When Si_i migration in cubic boron arsenide (path: the lowest for long-range travel, charge 0) is calculated with DFT (r2SCAN) (remark: a rival form or path lies close; it may have changed its form; not checked against measurements), the minimum hopping barrier among orientations at ε_biaxial = +2% in the (001) plane is 2.080 eV.